{"formula": "an adlayer of chd on Ru(10-11)", "case": "1.59 nm² cell, chd: 1,3-cyclohexadiene", "xc": "optB88-vdW//rev-vdW-DF2", "remark": "not checked against measurements", "coverage-averaged adsorption energy at 1.3/nm², per adsorbate, negative when stable [eV]": -2.48, "coverage-averaged adsorption energy at 1.9/nm², per adsorbate, negative when stable [eV]": -2.52, "coverage-averaged adsorption energy at 3.8/nm², per adsorbate, negative when stable [eV]": -1.67}
{"formula": "T-phase (P4mm) PbTiO3 (001) layer between two grounded Pd (001) contacts", "case": "17 cation planes thick, ending in PbO, fcc Pd strained to fit the film, abrupt single-domain model, at the interface that the polarization points away from", "xc": "r²SCAN+rVV10", "remark": "not checked against measurements", "number of contacts per unit area between film O and electrode Pd atoms [per nm²]": 6.6, "length of the shortest contact between oxygen in the film and palladium in the electrode [angstrom]": 1.99, "average contact length d_avg from oxygen in the film to palladium in the electrode [angstrom]": 1.99, "number of contacts per unit area between film Pb and electrode Pd atoms [per nm²]": 6.6, "length of the shortest contact between lead in the film and palladium in the electrode [angstrom]": 2.69, "average contact length d_avg from lead in the film to palladium in the electrode [angstrom]": 2.69}
{"formula": "adsorbed SiH3SiH2SiH2 on Si-terminated NiSi2(111)", "xc": "rev-vdW-DF2", "remark": "some starts fell apart, so it may be short-lived", "shortest adsorbate-surface Si-Si bond length [angstrom]": 2.35, "Si–H bond length in the adsorbate [angstrom]": 1.50, "r_max(Si–Si), adsorbate-internal bonds [angstrom]": 2.36}
{"formula": "H interstitial in 3:1:2 (In:Ga:Zn) amorphous In-Ga-Zn oxide", "case": "electron chemical potential at the CBM, 28 sampled sites that can bind excess electrons", "xc": "DD-PBE0", "remark": "a learned potential made the glass", "fraction of sites where charge state +1 has the lowest formation energy [%]": 100}